{"compound": "monolayer SnSe in the SnS structure", "system": "at +4% strain along the armchair axis with the other axis held, in a form with no polar shift, on the polar form's lattice", "method": "LDA", "remark": "not checked against measurements", "energy relative to the polar form [meV per 4-atom cell]": 15.69}
{"compound": "a-In-Ga-O (cation ratio In:Ga = 1:1)", "system": "In atom (bonded to 5 O; 3.44 Å from the defect) at an O vacancy holding one H (charge +1; as H on metal; the missing O was bonded to 3 In; nearest metals In at 2.0 Å, In at 2.2 Å, In at 2.5 Å, Ga at 3.4 Å and In at 3.4 Å)", "method": "r2SCAN", "remark": "such values missed their lab check, which had only other elements; a learned potential made the glass", "quadrupole coupling C_Q of ¹¹⁵In [MHz]": 378, "field-gradient asymmetry η": 0.56}